| crystal | symmetry | system | functional | remark | surface energy per unit area [J/m²] |
|---|---|---|---|---|---|
| Nb$_{8}$Ge (010) | Fmmm, #69 | 9.7 Å thick film | PET-OMat-S (machine-learned potential) | - | 2.46 |
| Ir2Rh | P4/mmm | (110) surface, 7.6 Å film | r2SCAN | - | 3.07 |
| AgGa$_{2}$Al$_{3}$ (010) | C2/m, #12 | 13.0 Å thick film | HSE06 | doubtful: it includes the strain energy of another functional's geometry | 0.76 |
| Cd3Hg2Te5 | Imm2 | (100) surface, 9.2 Å film | r2SCAN+D3(BJ) | doubtful: it includes the strain energy of another functional's geometry | 0.32 |
| Mn$_{2}$VS$_{4}$ (110) | C2/m, #12 | 9.2 Å thick film | PBEsol | doubtful | 0.82 |
| WCr$_{2}$ (001) | I4/mmm, #139 | 8.8 Å thick film | PET-OMat-S (machine-learned potential) | - | 3.13 |
| TiGa$_{2}$ (001) | I4$_{1}$/amd, #141 | 18.1 Å thick film | r2SCAN | - | 1.36 |
| Ca$_{6}$ZnGa (100) | I4/mmm, #139 | 13.1 Å thick film | SG4 | doubtful: it includes the strain energy of another functional's geometry | 0.63 |